Simulation summary

transition-state theory on r2SCAN+rVV10 predicts that an iridium adatom on tungsten (100) (remark: this method missed its lab check on barriers; the slab's magnetism may be an artefact) has a per-path rate constant for hopping in the direction with the second-lowest barrier at 25 °C of 1.3e-13 s⁻¹, a per-path rate constant for hopping in the direction with the second-lowest barrier at 100 °C of 1.5e-08 s⁻¹, a per-path rate constant for hopping in the direction with the second-lowest barrier at 250 °C of 0.0087 s⁻¹ and a per-path rate constant for hopping in the direction with the second-lowest barrier at 400 °C of 14 s⁻¹. ωB97M-V//ωB97X-D3(BJ) gives the gas-phase dissociation BCl(OtBu)⁻ (in loosely held pieces) → B(OtBu) + Cl⁻ (remark: not checked against measurements) a dissociation energy D_0 of 0.83 eV. rev-vdW-DF2 gives the reaction SiCH3* → CH3* + Si* on Si-terminated tetragonal WSi2(112) a C-Si separation at the saddle point for the dissociating bond of 2.09 Å, an imaginary frequency of the transition state (magnitude, rigid slab) of 165 cm-1, a transition-state net Bader charge of the adsorbate of -0.10 e and a zero-point vibrational energy correction to the forward reaction barrier of -0.06 eV. r2SCAN gives an O atom (bonded to 1 In and 2 Zn; 3.52 Å from the defect) at an O vacancy (charge +2; the missing O was bonded to 1 In, 1 Ga and 1 Zn; nearest metals In at 2.4 Å, Zn at 2.5 Å, Ga at 3.0 Å, Ga at 3.4 Å and Zn at 3.8 Å) in amorphous InGaZnO4 of low density (4.75 g/cm³) (remark: such values missed their lab check; a learned potential made the glass; includes a lasting rearrangement of the glass) a ¹⁷O quadrupole coupling constant (C_Q) of 5.29 MHz and an EFG asymmetry parameter η of 0.47. optB88-vdW//rev-vdW-DF2 gives CF₂O on Ru(0001) (remark: the same calculation in rev-vdW-DF2 missed its lab check on binding energies; some starts fell apart, so it may be short-lived) a ΔG_ads (harmonic approximation, 200 °C, 10 Pa) of 0.35 eV, a ΔG_ads (harmonic approximation, 300 °C, 10 Pa) of 0.61 eV and a ΔG_ads (harmonic approximation, 400 °C, 10 Pa) of 0.87 eV. PBEsol (partly with r2SCAN force constants) + T-matrix and Boltzmann transport predicts that Ce incorporated on the Al sublattice in wurtzite aluminum nitride [P6₃mc] (defect charge +1, concentration 1e20 cm⁻³, carrier-phonon scattering not included) (remark: the same calculation in r2SCAN missed its lab check on dopants that give free carriers; the defect's scattering is probably a little low) has an average phonon-defect scattering rate at 2 THz of 61 ns⁻¹, an average phonon-defect scattering rate at 3 THz of 310 ns⁻¹, an average phonon-defect scattering rate at 4 THz of 78 ns⁻¹, an average phonon-defect scattering rate at 6 THz of 77 ns⁻¹, an average phonon-defect scattering rate at 8 THz of 110 ns⁻¹ and an average phonon-defect scattering rate at 12 THz of 84 ns⁻¹. r2SCAN+rVV10 predicts that the reaction Si-N + HF → Si-F + H-N of one molecule with one Si-N bond in non-crystalline SiCN hydrogenated to 39 at.% H (cell formula Si₃₆N₂₂C₂₈H₅₄) (lowest value found among bonds of this type) (remark: barely checked against measurements; the glass is a bond-switching model; probably about 0.2 eV too low, to judge by coupled cluster on molecules; the molecule may have easier ways to react) has an energy of the transition state with respect to the separated reactants (free molecule and glass) of -0.36 eV. LAK gives hexagonal Ca-Ga compound CaGa₂ [P6₃/mmc] (after r2SCAN structural relaxation) a ρλ along the a axis at constant λ of 68.8 ×10⁻¹⁶ Ω m², a ρ₀λ product along c (constant mean free path approximation) of 143 ×10⁻¹⁶ Ω m² and a product of bulk resistivity and electron mean free path ρ0λ (constant λ, conductivity averaged over directions) of 83.1 ×10⁻¹⁶ Ω m². LAK on r2SCAN geometries predicts that a Ga atom (bonded to 5 O at 1.88 to 2.04 Å) (the lower in coupling of 2 such) in amorphous 1:2:1 indium-gallium-zinc oxide (quenched sample no. 4, free of defects) (remark: such values missed their lab check; a learned potential made the glass) has a nuclear quadrupole coupling constant C_Q of ⁷¹Ga of -10.8 MHz. rev-vdW-DF2//r2SCAN+rVV10 predicts that the reaction BH3(g) + H* → BH2* + H2(g) (exchange with a surface group; the two bonds swap partners) at a surface Si atom on Si(001)-2x1:H containing one C atom in the subsurface position right below the reaction site (slab model with a 2.36 nm² lateral cell) (remark: not checked against measurements; a barrierless path may exist; a higher saddle may lie on the way; the saddle covers only a later part of the step; the saddle may be that of another motion) has an activation energy from the start of the reaction path of 0.35 eV, an energy of the transition state above the separated reactants of -0.16 eV and a barrier for the back reaction of the adsorbed products of 0.16 eV. scalar-relativistic r2SCAN gives a two-atom system of uncharged Na and Os in free space (sign convention: + for a positive Os end, state: lowest found) a μ(R = 1.2 Å) of -3.39 D, a μ(R = 1.3 Å) of -3.49 D, a μ(R = 1.4 Å) of -3.41 D, a μ(R = 1.5 Å) of -3.48 D, a μ(R = 1.6 Å) of -3.67 D and a μ(R = 1.8 Å) of -4.31 D. HSE06+rVV10 on r2SCAN+rVV10 geometries predicts that Bi single atom + V_Se(top) in free-standing InSe monolayer (remark: not checked against measurements; the path crosses beside the opening; may not be converged; from below, a trap on the path costs more to leave) has an energy barrier for penetration through the sheet from above, measured from the landing site of 3.32 eV and a penetration barrier from below, relative to the landing site of 0.99 eV. ωB97M-V//ωB97X-D3(BJ) predicts that the gas-phase dissociative ionization e⁻ + MgCl(NHMe) → MgCl + NHMe⁺ (rearranged) + 2 e⁻ (remark: not checked against measurements) has a thermochemical threshold Eth(0 K) of 9.12 eV. RPBE-D3//r2SCAN+rVV10 gives SF₄ adsorbed on hydroxylated α-quartz SiO₂(0001) with 9.7 geminal OH groups per nm² (molecularly adsorbed at 0.70 per nm²) (remark: the same calculation in r2SCAN+rVV10 missed its lab check) an Ead (negative values indicate attraction to the surface) of -0.23 eV. PBEsol on HSE06 geometries predicts that a Si vacancy (charge -1; spin moment 1 μB; 4.5 Å into the Si0.75Ge0.25 from the interface; nearest its centre are Si at 2.0 Å, Ge at 2.0 Å and Si at 2.3 Å) in a stack of SiO₂/strained-Si₀.₇₅Ge₀.₂₅(110) (in-plane lattice constant of Si) (remark: atoms' shifts narrowly missed their lab check; one small model of the interface) has a defect-induced initial-state Si 2p binding-energy shift for one atom 3.8 Å from the defect center (3rd highest value among 3 site types at that distance) of -0.43 eV, a defect-induced Si 2p core-level binding energy shift (initial-state approximation, single atom at 3.8 Å from the defect centre, 2nd highest in value of 3 groups there) of -0.27 eV, an initial-state contribution to the defect-induced Si 2p binding-energy shift ΔEB of an individual atom 3.8 Å from the defect center (algebraically largest of 3 distinct shifts at that distance) of -0.19 eV, a change in initial-state Ge 2p binding energy caused by the defect at one atom 3.8 Å from its centre of -0.25 eV, a defect-induced initial-state Si 2p binding-energy shift for one atom 3.9 Å from the defect center (3rd highest value among 3 site types at that distance) of -0.59 eV and a defect-induced Si 2p core-level binding energy shift (initial-state approximation, single atom at 3.9 Å from the defect centre, 2nd highest in value of 3 groups there) of -0.41 eV. HSE06 on r2SCAN geometries gives an O vacancy (charge +1; the missing O was bonded to 2 Ga and 1 Zn; nearest metals Ga at 1.5 Å, Ga at 1.6 Å, Zn at 3.0 Å, Zn at 3.1 Å and Zn at 3.5 Å) in amorphous 1:3:6 indium-gallium-zinc oxide (remark: not checked against measurements; a learned potential made the glass; this form is never the stable one in HSE06) an In, Ga and H hyperfine-induced ESR width (SD of the full spectrum about its centre) of 68.7 mT, a standard deviation of the full EPR spectrum due to In, Ga and H hyperfine splittings excluding the largest-contributing nucleus of 30.6 mT and a participation ratio P of the spin distribution (~150-atom cell, whole cell = 1) of 0.049.